Au1 Cs1 Se1 Te2(0 0 1) (C2/c, monoclinic), t<sub>film</sub> = 11.4 Å by GGA-PBEsol -> CBM depth below vacuum 3.70 eV
Ge1 Hf1 O4(1 0 0) (P-42<sub>1</sub>m, tetragonal), t<sub>film</sub> = 4.6 Å by HSE -> CBM depth below vacuum 4.31 eV
F6 K1 U1(11-20) (R-3, rhombohedral), t<sub>film</sub> = 11.5 Å by GGA-PBEsol -> CBM depth below vacuum 5.66 eV
Cl4 Ga1 O1 Ta1, atomically thin sheet by LDA -> CBM depth below vacuum 5.32 eV
As3 Bi1 S6 (P2<sub>1</sub>/m, monoclinic), atomically thin sheet, 1 ML by r2SCAN+rVV10+SOC -> CBM depth below vacuum 4.53 eV
Br2 Cs1 F1 Sn1(0 1 0) (P2<sub>1</sub>/m, monoclinic), t<sub>film</sub> = 13.1 Å by HISS+SOC (remark: doubtful: the cells may differ in a second way, such as a distortion that only some of them made, so their differences needn't come from the stated change) -> CBM depth below vacuum 2.07 eV
Cu2 Se1 Si1 Te2(1 1 0) (Cmc2<sub>1</sub>, orthorhombic), t<sub>film</sub> = 12.1 Å by LDA -> CBM depth below vacuum 4.80 eV
ordered In<sub>0.5</sub>Al<sub>0.5</sub>Cl<sub>3</sub> (C2, monoclinic), atomically thin sheet, 4L by r2SCAN+rVV10 -> CBM depth below vacuum 3.80 eV
ordered In<sub>0.5</sub>Ga<sub>0.5</sub>P(11-20) (P3m1, trigonal), t<sub>film</sub> = 6.0 Å by vdW-DF-cx -> CBM depth below vacuum 4.33 eV
α-Gd<sub>2</sub>S<sub>3</sub>(0 0 1), t<sub>film</sub> = 7.5 Å by HSE12 -> CBM depth below vacuum 4.93 eV
Ge2Si (P21), (100) surface, 11.7 Å film, hydrogen-capped by TPSS -> CBM depth below vacuum 3.72 eV
HfPtS4 (C2/m), sheet, 2 layers by HSE06+D3(BJ) -> CBM depth below vacuum 4.69 eV
Al4 As4 In1 P1(0 1 0) (Cm, monoclinic), t<sub>film</sub> = 8.1 Å by rMS-RPBEl -> CBM depth below vacuum 3.96 eV
As1 Fr1 Sn1(10-10) (P6<sub>3</sub>mc, hexagonal), t<sub>film</sub> = 7.3 Å by HISS+SOC -> CBM depth below vacuum 2.29 eV
Na2 Se4 Si1 Zn1(1 0 0) (I-4, tetragonal), t<sub>film</sub> = 13.3 Å by LDA -> CBM depth below vacuum 3.66 eV
F6 K2 Na1 Sc1(1 0 0) (I4/m, tetragonal), t<sub>film</sub> = 11.9 Å by HSE -> CBM depth below vacuum 1.35 eV
Al1 Cu2 In1 Se4(1 0 0) (I-42m, tetragonal), t<sub>film</sub> = 5.7 Å by GGA-PBEsol -> CBM depth below vacuum 4.00 eV
Pb4SSeTe2 (C2/m), (010) surface, 4.4 Å film by LDA -> CBM depth below vacuum 3.49 eV
BaTeSe2 (C2/c), (001) surface, 3.6 Å film by MGGAC -> CBM depth below vacuum 3.16 eV
La2AsBi (R-3m), (11-20) surface, 8.9 Å film by r²SCAN -> CBM depth below vacuum 3.32 eV
H1 Lu1 O1 Se1(1 0 0) (P2<sub>1</sub>/m, monoclinic), t<sub>film</sub> = 15.2 Å by optPBE-vdW -> CBM depth below vacuum 3.04 eV
Nb2Mo2S3Se5 (Cm), sheet, 2 layers by r2SCAN+D3(BJ) (remark: doubtful) -> CBM depth below vacuum 5.77 eV
Ag2 S1 Se2 Sn1(0 1 0) (Cmc2<sub>1</sub>, orthorhombic), t<sub>film</sub> = 7.2 Å by r²SCAN -> CBM depth below vacuum 4.59 eV
Al2 Ge1 Mg1 N4(1 0 0) (I-42m, tetragonal), t<sub>film</sub> = 6.8 Å by r²SCAN -> CBM depth below vacuum 5.93 eV
CsCuSe (Cmcm), (100) surface, 10.9 Å film by r2SCAN+rVV10+SOC -> CBM depth below vacuum 1.16 eV
BeCd3Te4 (I-42m), (100) surface, 12.5 Å film by HSEsol -> CBM depth below vacuum 4.53 eV
Hg3 S2 Se1(0 1 0) (Cc, monoclinic), t<sub>film</sub> = 19.0 Å by rMS-RPBEl -> CBM depth below vacuum 5.05 eV
orthorhombic CsO<sub>4</sub>I(0 0 1), t<sub>film</sub> = 21.6 Å by r²SCAN -> CBM depth below vacuum 4.25 eV
Hf3 S3 Se5 Ti1, atomically thin sheet by r²SCAN -> CBM depth below vacuum 5.42 eV
Ba3SiO (Pnma), (001) surface, 14.8 Å film by SG4 -> CBM depth below vacuum 1.29 eV
Hg1 Na2 Se4 Sn1(1 0 0) (I-4, tetragonal), t<sub>film</sub> = 13.5 Å by r²SCAN -> CBM depth below vacuum 4.12 eV
GaSBr (Pmn21), sheet, 2 layers by PBEsol+D3(BJ) -> CBM depth below vacuum 4.36 eV